When Al1 Cu9 Ir1 Pt1 (Imm2, No. 44) (-4.5% biaxial strain parallel to (001), zero out-of-plane strain) is calculated with DFT (LDA), the mean density of states in a window of roughly ±0.4 eV centred on E_F is 0.355 states/eV per atom, the strain-induced change in total energy is 73.42 meV per atom and the average in-plane stress (tensile positive) is -24.43 GPa.
When Ga4 Na4 S1 Se7 (P3m1, No. 156) is calculated with vdW-DF-cx, the mean density of states in a window of roughly ±0.4 eV centred on E_F is 0.809 states/eV per atom.
We ran DFT-PBEsol on MgP2H8 (P-3m1) and found that its mean density of states in a window of roughly ±0.4 eV centred on E_F is 0.268 states/eV per atom.
We ran DFT (LDA) on Hf1 Si8 Ti2 Zr1 (Cm, No. 8) and found that its mean density of states in a window of roughly ±0.4 eV centred on E_F is 0.285 states/eV per atom.
When Mo1 S2 Se2 Sn1 (P3m1, No. 156) (+1.5% biaxial strain parallel to (0001), zero out-of-plane strain) is calculated with DFT (LDA), the mean density of states in a window of roughly ±0.4 eV centred on E_F is 0.220 states/eV per atom.
We ran rev-vdW-DF2 on Mo3 Re1 S8 (Imm2, No. 44) (ε = +1.5% along [100], all other strain components zero) and found that its mean density of states in a window of roughly ±0.4 eV centred on E_F is 0.262 states/eV per atom, its strain-induced change in total energy is 2.222 meV per atom and its uniaxial stress σ (positive in tension) is 2.341 GPa.
When Fe3 Li2 O8 Te1 (P63mc, No. 186) ((0001) plane strained biaxially by +1.5%) is calculated with DFT-PBE (remark: doubtful), the mean density of states in a window of roughly ±0.4 eV centred on E_F is 0.487 states/eV per atom.
We ran DFT-PBE on Si2CGe (Pm) and found that its mean density of states in a window of roughly ±0.4 eV centred on E_F is 0.125 states/eV per atom.
We ran DFT-PBE on Nb3VSe4Te4 (P3m1) (+2% biaxial strain in the (10-10) plane) and found that its mean density of states in a window of roughly ±0.4 eV centred on E_F is 0.704 states/eV per atom, its degree of spin polarisation around E_F is -3.27 % and its maximum spin magnetic moment on a single atom is 1.178 μ_B.
When TiV2NbO8 (Pmmm) (at 10 GPa) is calculated with DFT-PBEsol, the mean density of states in a window of roughly ±0.4 eV centred on E_F is 0.462 states/eV per atom, the degree of spin polarisation around E_F is 76.89 % and the maximum spin magnetic moment on a single atom is 1.048 μ_B.
When Mo1 Se8 Ta2 W1 (P3m1, No. 156) is calculated with DFT-PBE, the mean density of states in a window of roughly ±0.4 eV centred on E_F is 0.348 states/eV per atom.
We ran DFT (LDA) on Mn4 Ni3 Pd1 (Im-3m, No. 229) ((111) plane strained biaxially by +3%) and found that its mean density of states in a window of roughly ±0.4 eV centred on E_F is 0.863 states/eV per atom, its maximum spin magnetic moment on a single atom is 3.177 μ_B and its average in-plane stress (tensile positive) is 10.61 GPa.
We ran DFT-PBE on Be12 Co1 (I4/mmm, No. 139) ((001) plane strained biaxially by -0.5%) and found that its mean density of states in a window of roughly ±0.4 eV centred on E_F is 0.165 states/eV per atom.
When Au1 Cu5 Sn6 (C2/m, No. 12) ((010) plane strained biaxially by +3%) is calculated with DFT-PBE, the mean density of states in a window of roughly ±0.4 eV centred on E_F is 0.395 states/eV per atom, the strain-induced change in total energy is 10.79 meV per atom and the average in-plane stress (tensile positive) is 2.831 GPa.
When HfZrNbN3 (P3m1) (+3.6% biaxial strain in the (10-10) plane) is calculated with DFT-r2SCAN, the mean density of states in a window of roughly ±0.4 eV centred on E_F is 0.394 states/eV per atom.
When Co2 Pd1 Ru1 Si8 (P4/mmm, No. 123) (under an applied pressure of 2 GPa) is calculated with DFT-PBE, the mean density of states in a window of roughly ±0.4 eV centred on E_F is 0.325 states/eV per atom.
When TaNbN2 (Pm) (+1% uniaxial strain along [100]) is calculated with rev-vdW-DF2, the mean density of states in a window of roughly ±0.4 eV centred on E_F is 0.136 states/eV per atom.
When Al3 C5 Zr3 (P63/mmc, No. 194) is calculated with PW91, the mean density of states in a window of roughly ±0.4 eV centred on E_F is 0.094 states/eV per atom.
When Mo2 Nb1 O10 Ti1 (P4mm, No. 99) is calculated with optB88-vdW (remark: doubtful), the mean density of states in a window of roughly ±0.4 eV centred on E_F is 0.191 states/eV per atom.
When O8 Ti3 V1 (C2/m, No. 12) is calculated with DFT-PBEsol (remark: doubtful), the mean density of states in a window of roughly ±0.4 eV centred on E_F is 0.279 states/eV per atom and the degree of spin polarisation around E_F is 87.51 %.
When Ba2 Cu3 O8 Y1 (P4/mmm, No. 123) (+1.5% biaxial strain parallel to (100), zero out-of-plane strain) is calculated with AM05, the mean density of states in a window of roughly ±0.4 eV centred on E_F is 0.599 states/eV per atom.
We ran DFT-PBEsol on RuCo3PdSi10 (Cm) (at 12 GPa) and found that its mean density of states in a window of roughly ±0.4 eV centred on E_F is 0.236 states/eV per atom.
We ran DFT-PBE on HfMoO4 (P21) and found that its mean density of states in a window of roughly ±0.4 eV centred on E_F is 0.418 states/eV per atom.
When C1 Cl12 Ga7 (R-3, No. 148) is calculated with r2SCAN+D4, the mean density of states in a window of roughly ±0.4 eV centred on E_F is 0.137 states/eV per atom.